When the (11-20) surface of Ta2CN (space group P-6m2) (6.0 Å film) is calculated with BEEF-vdW, the vacuum work function is 4.6 eV.
When a slab cut parallel to the (001) plane of Sc3Se (approximately 8 Å thick, with Er on the outermost Sc sites) is calculated with DFT (PBEsol), the magnetization M is 0.6 μB/atom.